DFT results

Task: estimate the B3PW91 result for a neutral I vacancy (site 2 of 2) in InGeI3 [Cmcm] (30-atom cell) (remark: doubtful).
Answer: net spin moment of the cell 1 μB

Task: estimate the HSE06 hybrid DFT result for the (100) ordered Mn2Ga0.5Al2.5 surface [C2/m, No. 12] (t_film = 17.7 Å).
Answer: work function 4.4 eV

Task: estimate the r²SCAN+D3(BJ) result for Sr2SnO4 [Cmce, No. 64].
Answer: volume 15 Å³/atom

Task: estimate the r2SCAN meta-GGA result for an Y-for-Zr substitution (Y(Zr)) in ZrNi2Si2 [I4/mmm, No. 139] (on 1 of 5 sublattice sites).
Answer: lattice constant a 3.791 Å, lattice constant c 9.596 Å, mean distance from the doped site to its 16 nearest neighbours 3.004 Å and change in volume per atom 1.692 %

Task: estimate the PET-MAD-S 1.6+D3(BJ) (machine-learned potential) result for a neutral Se vacancy (site 2 of 2) in In2TeSe [P3m1] (32-atom cell, from the pure elements).
Answer: defect formation energy 3.1 eV

Task: estimate the DFT (PBEsol) result for a (111)-oriented film of Fr2PtI6 (around 13 Å in thickness, indices relative to the ordered structure's axes, outermost Fr exchanged for Rb).
Answer: ionization energy 5.5 eV

Q: What does TM give for the (100) PtPd6Ag2 surface [C2/m, No. 12] (t_film = 12.4 Å)?
A: The density of states within about 0.2 eV of the Fermi level is 1.469 states/eV per atom.

Q: What does rev-vdW-DF2 give for the (11-20) surface of LaPtPdIn [R3m] (9.2 Å film)?
A: The work function is 4.0 eV.